DFT results

We ran PBEsol on Al2Se3S2 (Cm) and found that its effective mass of electrons is 0.61 m₀.

We ran GLLB-SC on RbAlP (C2/m) (+1.6% axial strain in the [010] direction) and found that its effective mass of electrons is 0.53 m₀.

When NaSbO3 (Cmcm) (-2% axial strain in the [010] direction) is calculated with LAK, the effective mass of electrons is 0.42 m₀.

When NaIn2Cl3 (Immm) is calculated with GAM, the effective mass of electrons is 0.50 m₀.

We ran HSE06+D3 on Hf3S5Se (Cm) (under +1.5% shear between [010] and [100]) (remark: doubtful) and found that its effective mass of electrons is 0.57 m₀.

When Cd2MgSe2Te (P3m1) is calculated with WC, the effective mass of electrons is 0.09 m₀.

When Ba3AlO4F (I4/mcm) (constrained to the Sr3AlO4F lattice) is calculated with PBEsol, the effective mass of electrons is 0.67 m₀.

When CaAt2 (P-3m1) is calculated with MS1, the effective mass of electrons is 0.22 m₀.

When alpha-SrSiO3 ((010) plane strained biaxially by -1.5%) is calculated with r2SCAN, the effective mass of electrons is 0.47 m₀.

We ran r2SCAN on WAlO4 (C2/m) (+1% biaxial strain in the (100) plane) (remark: doubtful) and found that its effective mass of electrons is 3.79 m₀.

When Cs2H2Te (C2/c) ((010) plane strained biaxially by -1%) is calculated with PBEsol, the effective mass of electrons is 0.53 m₀.

We ran PBEsol on Na2AgTlF6 (R3) (at 7.5 GPa) and found that its effective mass of electrons is 0.56 m₀.

When monoclinic Y2O3 (C2/m) (at 10 GPa) is calculated with GLLB-SC, the effective mass of electrons is 1.20 m₀.

When Pb4CdSnS6 (P2/m) is calculated with HSE06 (remark: doubtful), the effective mass of electrons is 0.15 m₀.

When ZnSnCl6 (P-3) is calculated with PBEsol, the effective mass of electrons is 0.79 m₀.

We ran LAK on zinc-blende AlN and found that its effective mass of electrons is 0.39 m₀.

When Sn2Cd3S3Se2 (Imm2) is calculated with r2SCAN, the effective mass of electrons is 0.32 m₀.

We ran r2SCAN on Os4Si3Ge3 (C222) (remark: doubtful) and found that its effective mass of electrons is 1.60 m₀.

When ordered Sn0.5Ge2.5N4 (F-43m) (constrained to the SnSi5N8 lattice) is calculated with r2SCAN, the effective mass of electrons is 0.40 m₀.

We ran PBEsol on B8P6SbAs (Amm2) (-3.6% uniaxial strain along [001], other dimensions held) and found that its effective mass of electrons is 0.29 m₀.

When C24H16N2 (P21/c) is calculated with r2SCAN+rVV10, the effective mass of electrons is 3.69 m₀.

We ran GLLB-SC on monoclinic Ga2S3 (Cc) (+1.12% shear strain between [001] and [010]) and found that its effective mass of electrons is 0.30 m₀.

When ordered Mg0.5Zn0.5SnP2O8 (C2/m) ((001) plane strained biaxially by -1.5%) is calculated with PBEsol, the effective mass of electrons is 0.48 m₀.

When SiSSe (P21/c) (+1% uniaxial strain along [001]) is calculated with GLLB-SC, the effective mass of electrons is 0.79 m₀.